Computed values

r²SCAN run on tetragonal InAuNb2 (space group I4/mmm) finished: wavelength of the dip in reflectivity = 620 nm, minimum reflectance of the dip = 51 %
r²SCAN run on Ni6GeSb (space group P4/mmm) finished: calculated band gap with SOC = 0.00 eV
r²SCAN run on Rh7Al3 (space group C2/m) finished: R at λ = 450 nm = 64 %, R at λ = 550 nm = 64 %, R at λ = 633 nm = 65 %, R at λ = 650 nm = 65 %
r²SCAN run on YAu6Al (space group C2/m) finished: main component Vzz of the EFG tensor at Y = 2.19 ×10²¹ V/m², Y quadrupolar asymmetry parameter ηQ = 0.38, main component Vzz of the EFG tensor at Al = -2.32 ×10²¹ V/m², Al quadrupolar asymmetry parameter ηQ = 0.42, size of the Al NMR quadrupolar coupling CQ = 8.23 MHz, highest pure quadrupole resonance frequency of aluminum = 2.39 MHz
r²SCAN+U run on trigonal ScNi2Ac3O9 (space group P-3m1) finished: Ni 3d projected DOS at the Fermi level (states/eV per Ni atom) = 0.11, Sc 3d projected DOS at the Fermi level (states/eV per Sc atom) = 0.017, Ac 6d projected DOS at the Fermi level (states/eV per Ac atom) = 0.001, Ac 5f projected DOS at the Fermi level (states/eV per Ac atom) = 0.001, O 2p projected DOS at the Fermi level (states/eV per O atom) = 0.056
r²SCAN run on tetragonal Au4AgPd3 (space group I4/mmm) finished: ε″ (interband, 3 eV) = 11, ε″ (interband, 5 eV) = 4.8
r²SCAN+rVV10 run on TbPdBi (space group F-43m) finished: electron band mass = 0.48 m₀
r²SCAN+rVV10 run on orthorhombic Pd2CsCl5 (space group Pnma) finished: stiffness coefficient c44 = 9.2 GPa, stiffness coefficient c55 = 8.1 GPa, stiffness coefficient c66 = 6.6 GPa
r²SCAN run on orthorhombic Mn4MoV3 (space group Pmmm) finished: unscreened Drude plasma frequency ħω_p = 4.35 eV, smallest eigenvalue of the unscreened plasma frequency tensor = 4.02 eV, first (lowest) plasmon energy = 12.76 eV, absorptance averaged over the solar spectrum in the opaque limit = 45 %, visible light transmission (VLT) through a 10 nm film = 23 %, bandwidth of hyperbolic dispersion = 0.00 eV
r²SCAN run on orthorhombic Sn5Rh3Dy2 (space group Cmc21) finished: average Bader volume per Dy atom = 17.0 Å³, average Bader volume per Rh atom = 21.8 Å³, average Bader volume per Sn atom = 21.9 Å³
r²SCAN shifted to the HSE06 gap + SOC run on Li3BaSr2BiSb2 (space group Amm2) finished: n (E ∥ a, λ = 589 nm) = 3.91, refractive index nb at 589 nm = 4.09, refractive index n in the crystallographic c direction at λ = 589 nm = 4.07
r²SCAN+rVV10 run on monoclinic RhScCl6 (space group C2) finished: E_above_hull = 17 meV/atom, energy of cohesion = 3.95 eV per atom, D_calc = 3.20 g/cm3